With rev-vdW-DF2, we obtain for CHNH<sub>2</sub> on Si-terminated Mo<sub>5</sub>Si<sub>3</sub>(110) (remark: this method missed its lab check) an E<sub>form</sub> (ref. CH<sub>4</sub>(g), NH<sub>3</sub>(g), H<sub>2</sub>(g)) of 0.77 eV.
With r2SCAN+rVV10//rev-vdW-DF2, we obtain for TiCl on Al-terminated Al<sub>3</sub>Ti(110) with 5.7 preadsorbed Al(CH<sub>3</sub>) per nm² (1.4 nm² cell) (remark: the same calculation in rev-vdW-DF2 missed its lab check on clean surfaces; the layer has a lower arrangement that the search missed; the search may have missed a lower arrangement of the layer) a ΔE<sub>f</sub> (vs. Ti(s), HCl(g), H<sub>2</sub>(g)) of -2.18 eV and a change in adsorbate binding energy from the clean surface (positive = weakened, negative = strengthened) of -0.26 eV.